Calculated properties

| crystal | symmetry | system | functional | remark | result |
|---|---|---|---|---|---|
| Sr2MoAlO6 | Fm-3m | neutral Sr vacancy, 40-atom cell | PBEsol+DMFT | - | largest screened d-shell local moment in the paramagnetic phase 0.339 Bohr magnetons; maximum equal-time d-shell moment 1.593 Bohr magnetons |
| cubic ScVFe₄ | #216 | neutral iron vacancy (Vac_Fe), 24-site supercell | PBEsol+DMFT | - | largest screened d-shell local moment in the paramagnetic phase 1.117 Bohr magnetons; maximum equal-time d-shell moment 2.275 Bohr magnetons |
| tetragonal CrPt₅P | #123 | cobalt substituting for chromium (Co_Cr), 1 in every 4 substituted | PBEsol+DMFT | - | largest screened d-shell local moment in the paramagnetic phase 3.717 Bohr magnetons; maximum equal-time d-shell moment 3.917 Bohr magnetons |
| rhombohedral Hf₂CrMn₃ | #166 | - | PBEsol+DMFT | - | largest screened d-shell local moment in the paramagnetic phase 1.154 Bohr magnetons; maximum equal-time d-shell moment 2.389 Bohr magnetons |
| tetragonal La₂Ni₄AuSb₃ | #115 | neutral nickel vacancy (V_Ni) (site 1 of 3), 30-site supercell | PBEsol+DMFT | - | largest screened d-shell local moment in the paramagnetic phase 0.070 Bohr magnetons; maximum equal-time d-shell moment 0.972 Bohr magnetons |
| Fe5Si | Cmmm | - | PBEsol+DMFT | - | largest screened d-shell local moment in the paramagnetic phase 1.957 Bohr magnetons; maximum equal-time d-shell moment 2.392 Bohr magnetons |
| Ni2Ge3O8 | C2/m | (100) surface, 14.1 Å film | PBEsol+DMFT | - | largest screened d-shell local moment in the paramagnetic phase 1.897 Bohr magnetons; maximum equal-time d-shell moment 1.929 Bohr magnetons |
| tetragonal V₂Mn₃Al | #123 | titanium substituting for manganese (Ti_Mn) (next to 6 Mn and 8 V), 1 in every 12 substituted | PBEsol+DMFT | - | largest screened d-shell local moment in the paramagnetic phase 0.560 Bohr magnetons; maximum equal-time d-shell moment 2.014 Bohr magnetons |
| trigonal CoS₂O₆F₂ | #147 | 2D form, number of layers: 2 | PBEsol+DMFT | - | largest screened d-shell local moment in the paramagnetic phase 2.876 Bohr magnetons; maximum equal-time d-shell moment 2.898 Bohr magnetons |
| tetragonal SrCu₂B₂O₆ | #140 | germanium substituting for boron (Ge_B), 1 in every 8 substituted | PBEsol+DMFT | not the ground state | largest screened d-shell local moment in the paramagnetic phase 0.854 Bohr magnetons; maximum equal-time d-shell moment 0.952 Bohr magnetons |
| trigonal Ca₃Cu₂Mn₂Sb₄ | #164 | neutral antisite antimony on the calcium sublattice (Sb_Ca) (9-fold site), 33-site supercell | PBEsol+DMFT | - | largest screened d-shell local moment in the paramagnetic phase 3.809 Bohr magnetons; maximum equal-time d-shell moment 3.907 Bohr magnetons |
| tetragonal K₂AgCuF₆ | #139 | - | PBEsol+DMFT | - | largest screened d-shell local moment in the paramagnetic phase 0.673 Bohr magnetons; maximum equal-time d-shell moment 0.990 Bohr magnetons |
| orthorhombic ordered Mn₂Ga₀.₅Al₀.₅(100) slab | #65 | 5.8 Å thick layer | PBEsol+DMFT | doubtful: the result may owe much to the strain of another method's geometry | largest screened d-shell local moment in the paramagnetic phase 3.311 Bohr magnetons; maximum equal-time d-shell moment 3.512 Bohr magnetons |
| monoclinic MnPSe₄ | #12 | - | PBEsol+DMFT | - | largest screened d-shell local moment in the paramagnetic phase 2.700 Bohr magnetons; maximum equal-time d-shell moment 3.043 Bohr magnetons |
| Mg₂Ru₂Sn | - | (100)-oriented film, ≈10-Å-thick layer, indices in the ordered crystal's lattice basis | PBEsol+DMFT | - | largest screened d-shell local moment in the paramagnetic phase 0.548 Bohr magnetons; maximum equal-time d-shell moment 1.514 Bohr magnetons; quasiparticle mass enhancement 1/Z 1.440 |
| wolframite-type NiMoO4 | P2/c | - | PBEsol+DMFT | not the ground state | largest screened d-shell local moment in the paramagnetic phase 1.814 Bohr magnetons; maximum equal-time d-shell moment 1.871 Bohr magnetons |
| trigonal Nb₅V₃C₃N₅ | #156 | oxygen substituting for nitrogen (O_N) (site 3 of 5), dopant: O, 20% | PBEsol+DMFT | - | largest screened d-shell local moment in the paramagnetic phase 0.215 Bohr magnetons; maximum equal-time d-shell moment 1.740 Bohr magnetons |
| Mg5CuO6 | C2/m | Fe substituting for Cu, 1 in 4 | PBEsol+DMFT | - | largest screened d-shell local moment in the paramagnetic phase 3.783 Bohr magnetons; maximum equal-time d-shell moment 3.808 Bohr magnetons |
| TaCoNi | I4mm | (100) surface, 4.7 Å film | PBEsol+DMFT | - | largest screened d-shell local moment in the paramagnetic phase 0.730 Bohr magnetons; maximum equal-time d-shell moment 1.546 Bohr magnetons; quasiparticle mass enhancement 1/Z 2.023 |
| monoclinic HfMoPt₄Si₆ | #6 | neutral platinum vacancy (V_Pt) (site 1 of 4), 24-site supercell | PBEsol+DMFT | - | largest screened d-shell local moment in the paramagnetic phase 0.034 Bohr magnetons; maximum equal-time d-shell moment 1.694 Bohr magnetons |
| Ba2Nb5O9 | P4/mmm | Ca substituting for Ba, 1 in 4 | PBEsol+DMFT | - | largest screened d-shell local moment in the paramagnetic phase 0.119 Bohr magnetons; maximum equal-time d-shell moment 1.552 Bohr magnetons |
| tetragonal Hf₃FePt₁₂ | #123 | - | PBEsol+DMFT | - | largest screened d-shell local moment in the paramagnetic phase 3.132 Bohr magnetons; maximum equal-time d-shell moment 3.230 Bohr magnetons |
| Ca3NiIn3Ge2 | P-62m | - | PBEsol+DMFT | - | largest screened d-shell local moment in the paramagnetic phase 0.036 Bohr magnetons; maximum equal-time d-shell moment 0.967 Bohr magnetons; quasiparticle mass enhancement 1/Z 1.052 |
| orthorhombic Al₂MnWO₈ | #65 | neutral antisite aluminum on the tungsten sublattice (Al_W), 48-site supercell | PBEsol+DMFT | - | largest screened d-shell local moment in the paramagnetic phase 2.887 Bohr magnetons; maximum equal-time d-shell moment 3.115 Bohr magnetons |